Relaxed structures from a DFT study of ZnEt2 adsorbed on β-Si3N4(0001) with 6.0 Si-H and 6.0 NH per nm²

They can include metastable forms and reference structures, such as a clean host or a free molecule. Learned potentials proposed many of the starting structures, and made any amorphous part.

A slab (C4H46N60Si45Zn), relaxed in r2SCAN+rVV10 with the first 60 atoms held:
156
Lattice="13.1581 0 0 -6.5791 11.3953 0 0 0 32" pbc="T T F"
H 10.907 0.976 5
H 6.859 1.361 5
H 1.971 1.461 5
H 4.328 4.775 5
H 0.28 5.159 5
H 8.55 5.26 5
H -2.251 8.573 5
H 6.859 8.957 5
H 1.971 9.058 5
H 4.546 1.866 5.36
H -0.657 2.727 5.36
H 9.268 3.005 5.359
H -2.033 5.664 5.36
H 5.922 6.525 5.36
H 2.689 6.803 5.359
H 4.546 9.463 5.36
H -0.657 10.323 5.36
H -3.89 10.602 5.359
N 8.772 0 6.197
Si 10.487 0.212 6.197
Si 7.731 1.379 6.197
Si 1.52 2.207 6.197
N -0.203 2.392 6.197
N 4.609 2.426 6.197
N 8.752 2.779 6.197
N 2.193 3.798 6.197
Si 3.908 4.011 6.197
Si 1.152 5.177 6.197
Si 8.099 6.006 6.197
N -1.97 6.225 6.197
N 6.376 6.191 6.197
N 2.173 6.577 6.197
N -4.386 7.597 6.197
Si -2.672 7.809 6.197
Si 7.731 8.975 6.197
Si 1.52 9.804 6.197
N -0.203 9.989 6.197
N 4.609 10.023 6.197
N -4.406 10.375 6.197
N 4.386 0 7.649
N 10.985 1.02 7.649
N 1.97 1.372 7.649
N 6.782 1.406 7.649
Si 5.059 1.591 7.649
Si -1.152 2.42 7.649
Si 9.251 3.586 7.649
N -2.193 3.799 7.649
N 4.406 4.818 7.649
N 0.203 5.205 7.649
N 8.549 5.171 7.649
Si -1.52 5.389 7.649
Si 5.427 6.218 7.649
Si 2.672 7.384 7.649
N 4.386 7.597 7.649
N -2.173 8.617 7.649
N 1.97 8.969 7.649
N 6.782 9.003 7.649
Si 5.059 9.188 7.649
Si -1.152 10.017 7.649
Si -3.908 11.183 7.649
N 8.772 0 9.114
Si 10.489 0.201 9.095
Si 7.74 1.386 9.091
Si 1.509 2.211 9.095
N -0.22 2.391 9.105
N 4.616 2.413 9.103
N 8.76 2.791 9.104
N 2.193 3.799 9.111
Si 3.909 4 9.095
Si 1.16 5.184 9.095
Si 8.088 6.011 9.092
N -1.963 6.211 9.103
N 6.361 6.191 9.104
N 2.182 6.59 9.104
N -4.386 7.598 9.11
Si -2.67 7.798 9.094
Si 7.739 8.984 9.095
Si 1.51 9.807 9.095
N -0.218 9.99 9.103
N 4.616 10.01 9.104
N -4.399 10.389 9.104
N 10.959 1.021 10.537
N 1.982 1.391 10.534
N 6.79 1.385 10.528
N 4.387 4.818 10.534
N 0.212 5.184 10.534
N 8.563 5.191 10.529
N -2.195 8.619 10.532
N 1.988 8.989 10.534
N 6.792 8.986 10.535
Si 5.073 1.591 10.568
Si -1.162 2.405 10.57
Si 9.241 3.604 10.567
Si -1.503 5.388 10.568
Si 5.422 6.202 10.57
Si 2.666 7.399 10.569
Si 5.077 9.186 10.569
Si -1.162 10.002 10.566
Si -3.917 11.198 10.57
N 4.385 0.001 10.681
N 10.964 3.797 10.683
N 4.389 7.595 10.684
N -0.143 9.96 11.945
Si 10.477 0.253 12.012
Si 7.704 1.35 11.992
Si 1.559 2.196 12.009
N -0.146 2.363 11.954
N 4.606 2.49 11.956
N 8.689 2.747 11.952
Si 3.896 4.052 12.008
Si 1.122 5.146 12.008
Si 8.147 5.998 12.005
N 6.439 6.157 11.954
N -1.975 6.289 11.951
N 2.119 6.541 11.952
Si -2.68 7.851 12.007
Si 7.703 8.948 12.008
Si 1.558 9.79 12.008
N 4.6 10.086 11.953
N -4.459 10.342 11.955
N 8.768 0.001 12.177
N 2.193 3.798 12.158
N -4.384 7.601 12.156
H 4.503 1.921 12.787
H -0.603 2.679 12.799
H 9.172 2.994 12.807
H -2.023 5.736 12.797
H 5.986 6.481 12.798
H 2.626 6.772 12.796
H 4.564 9.534 12.8
H -0.602 10.233 12.804
H -3.943 10.567 12.797
H 10.953 1.036 13.172
H 2.008 1.396 13.171
H 6.767 1.363 13.153
H 4.366 4.84 13.17
H 0.206 5.161 13.17
H 8.609 5.199 13.157
H -2.203 8.633 13.168
H 2 8.992 13.174
H 6.785 8.959 13.17
H -2.014 11.389 13.697
H 7.357 3.571 14.522
H 9.381 1.992 14.756
H -0.416 9.732 14.805
C -2.041 11.18 14.774
H -2.848 10.456 14.936
Zn 7.316 0.594 15.208
H 4.234 0.715 15.262
C -0.691 10.673 15.296
C 8.579 2.034 15.502
C 7.871 3.397 15.471
H 8.564 4.232 15.615
H 7.117 3.472 16.259
H -0.793 10.414 16.356
H 9.075 1.893 16.467

A slab (C4H46N60Si45Zn), relaxed in r2SCAN+rVV10 with the first 60 atoms held:
156
Lattice="13.1581 0 0 -6.5791 11.3953 0 0 0 32" pbc="T T F"
H 10.907 0.976 5
H 6.859 1.361 5
H 1.971 1.461 5
H 4.328 4.775 5
H 0.28 5.159 5
H 8.55 5.26 5
H -2.251 8.573 5
H 6.859 8.957 5
H 1.971 9.058 5
H 4.546 1.866 5.36
H -0.657 2.727 5.36
H 9.268 3.005 5.359
H -2.033 5.664 5.36
H 5.922 6.525 5.36
H 2.689 6.803 5.359
H 4.546 9.463 5.36
H -0.657 10.323 5.36
H -3.89 10.602 5.359
N 8.772 0 6.197
Si 10.487 0.212 6.197
Si 7.731 1.379 6.197
Si 1.52 2.207 6.197
N -0.203 2.392 6.197
N 4.609 2.426 6.197
N 8.752 2.779 6.197
N 2.193 3.798 6.197
Si 3.908 4.011 6.197
Si 1.152 5.177 6.197
Si 8.099 6.006 6.197
N -1.97 6.225 6.197
N 6.376 6.191 6.197
N 2.173 6.577 6.197
N -4.386 7.597 6.197
Si -2.672 7.809 6.197
Si 7.731 8.975 6.197
Si 1.52 9.804 6.197
N -0.203 9.989 6.197
N 4.609 10.023 6.197
N -4.406 10.375 6.197
N 4.386 0 7.649
N 10.985 1.02 7.649
N 1.97 1.372 7.649
N 6.782 1.406 7.649
Si 5.059 1.591 7.649
Si -1.152 2.42 7.649
Si 9.251 3.586 7.649
N -2.193 3.799 7.649
N 4.406 4.818 7.649
N 0.203 5.205 7.649
N 8.549 5.171 7.649
Si -1.52 5.389 7.649
Si 5.427 6.218 7.649
Si 2.672 7.384 7.649
N 4.386 7.597 7.649
N -2.173 8.617 7.649
N 1.97 8.969 7.649
N 6.782 9.003 7.649
Si 5.059 9.188 7.649
Si -1.152 10.017 7.649
Si -3.908 11.183 7.649
N 8.771 -0.001 9.113
Si 10.488 0.202 9.095
Si 7.74 1.386 9.094
Si 1.51 2.211 9.094
N -0.218 2.391 9.103
N 4.617 2.414 9.104
N 8.761 2.791 9.104
N 2.194 3.797 9.109
Si 3.909 4 9.095
Si 1.161 5.183 9.092
Si 8.088 6.011 9.095
N -1.963 6.211 9.104
N 6.36 6.192 9.104
N 2.181 6.589 9.104
N -4.385 7.598 9.113
Si -2.669 7.798 9.091
Si 7.739 8.983 9.095
Si 1.507 9.807 9.095
N -0.219 9.989 9.101
N 4.614 10.009 9.104
N -4.396 10.387 9.104
N 10.963 1.022 10.534
N 1.984 1.389 10.532
N 6.794 1.392 10.535
N 4.383 4.82 10.534
N 0.214 5.18 10.53
N 8.562 5.19 10.534
N -2.189 8.617 10.531
N 1.968 8.982 10.537
N 6.79 8.983 10.534
Si 5.078 1.595 10.57
Si -1.159 2.404 10.569
Si 9.246 3.604 10.567
Si -1.499 5.387 10.567
Si 5.415 6.204 10.569
Si 2.658 7.397 10.572
Si 5.075 9.187 10.569
Si -1.16 10.004 10.566
Si -3.913 11.198 10.569
N 4.39 0.002 10.682
N -2.191 3.799 10.681
N 4.382 7.597 10.684
Si 10.476 0.255 12.009
Si 7.706 1.36 12.008
Si 1.564 2.193 12.008
N -0.143 2.361 11.952
N 4.608 2.491 11.956
N 8.703 2.75 11.955
Si 3.898 4.051 12.009
Si 1.12 5.137 12.005
Si 8.136 5.991 12.009
N 6.431 6.16 11.953
N -1.965 6.293 11.951
N 2.109 6.539 11.956
Si -2.691 7.841 11.993
Si 7.701 8.948 12.008
Si 1.561 9.801 12.007
N -0.151 9.983 11.963
N 4.6 10.088 11.953
N -4.455 10.336 11.951
N 8.771 0.007 12.16
N 2.196 3.795 12.155
N 8.768 7.594 12.154
H -0.547 10.562 12.698
H 4.558 1.938 12.803
H -0.597 2.684 12.796
H 9.211 2.984 12.798
H -1.976 5.753 12.808
H 5.973 6.467 12.801
H 2.599 6.783 12.807
H 4.551 9.533 12.797
H -3.974 10.592 12.805
H 10.948 1.041 13.171
H 2.012 1.39 13.166
H 6.786 1.365 13.168
H 4.365 4.84 13.171
H 0.196 5.135 13.158
H 8.582 5.196 13.174
H -2.234 8.633 13.165
H 2.013 9 13.167
H 6.789 8.963 13.173
H -2.159 11.339 13.773
H 0.194 7.342 14.061
Zn -1.054 9.317 14.846
C -2.047 10.995 14.812
H -2.065 6.46 14.949
H -3.991 9.984 14.966
C -0.192 7.6 15.053
H 5.07 0.4 15.331
H 2.519 0.301 15.367
C -3.436 10.8 15.44
H -0.69 5.512 15.513
C -1.148 6.507 15.546
H 0.677 7.666 15.715
H -3.36 10.545 16.499
H -1.464 6.68 16.577

The free adsorbate (C4H10Zn), relaxed in r2SCAN+rVV10:
15
C4H10Zn
Zn 0.511 -0.501 0.172
C 1.276 2.319 0.229
C 1.844 0.893 0.226
H 2.068 3.074 0.261
H 0.679 2.52 -0.663
H 0.63 2.497 1.091
H 2.467 0.738 1.114
H 2.516 0.761 -0.629
C -2.164 -1.448 -0.528
C -0.839 -1.88 0.113
H -2.028 -1.125 -1.563
H -2.896 -2.261 -0.54
H -2.621 -0.613 0.007
H -1.016 -2.232 1.136
H -0.427 -2.741 -0.425
